DFT results

Cs7Ni4F15 (P21/c, #14) by r2SCAN+U → net magnetic moment 0.0 μB/atom
MgZnSe2 (P-4m2, #115) by HSE → theoretical least direct gap 2.94 eV
Tm2IrGa3 (Cm) by r²SCAN → density 10.80 g/cm³, energy above competing phases 51 meV/atom, states at Fermi level 0.51 per eV per atom
NaCaMnO4 (Cmcm, #63) by derived from the RPA on the spins' coupling (on r2SCAN+U's orbitals) → lead of the best antiparallel order over parallel spins by the RPA 5.5 meV per magnetic atom
ZrP2O6F2 (P-3m1, #164) by HSE06+D3 → theoretical least direct gap 6.09 eV, density 3.17 g/cm³, energy above competing phases -33 meV/atom
alpha-germanium by r2SCAN+rVV10 → bulk modulus 74 GPa; vs measured: bulk modulus 77 GPa (diamond structure, single crystal)
Eu2ZnGe3 (P63/mmc, #194), (10-12) surface by r²SCAN → work function 3.2 eV
BeGeP2 (I-42d), compare: mixture by PBEsol against the same mixture relaxed again → energy in PBEsol above the mixture of its competing phases -29 meV per atom
DyAg2Al2 (P4/nmm, #129), (001) surface by r²SCAN → work function 4.1 eV
AlSiCN (Pmc21, #26) by diffusion Monte Carlo on cohesion (with LDA's fixed nodes, against r2SCAN) → correction by diffusion Monte Carlo to the cohesive energy 0.03 eV per atom
Ti15VO24 (P1, #1) by r2SCAN+U → formation energy -3.1 eV/atom
Ag2HgGeSe2S2 (C2, #5) by HSE → theoretical band gap 0.9 eV
LiV3O3F7 (P1, #1) by r2SCAN+U → shear modulus 41 GPa, Young's modulus 94 GPa
Sr2Ga2O5 (Pbca, #61) by r²SCAN → volume 14 Å³/atom
LiMgNiIn (F-43m, #216) by r²SCAN → formation energy -0.3 eV/atom
Zr3N (R-3c, #167) by r²SCAN → bulk modulus 140 GPa